| formula | symmetry | method | remark | energy of formation [eV/atom] |
|---|---|---|---|---|
| Mg3Au2Ag2 | R-3m | PET-MAD-S 1.6 (machine-learned potential) | - | -0.39 |
| NiIrCu12 | P-1 | HSE06 hybrid DFT | - | 0.05 |
| NaLuPo2 | R-3m | HSE06 hybrid DFT | - | -1.22 |
| SrCaSeS3 | Aem2 | r2SCAN meta-GGA | - | -1.57 |
| Ta2RuAl3 | P63/mmc | MACE-MPA-0 (machine-learned potential) | - | -0.45 |
| CsSnBi | P63mc | r2SCAN meta-GGA | - | -0.37 |
| Co2Ni2PdPt5Cu6 | P1 | PET-OMat-S (machine-learned potential) | - | -0.01 |
| Zr2Zn2GaAl | P-6m2 | r2SCAN-L | doubtful: it includes the strain energy of another functional's geometry | -0.48 |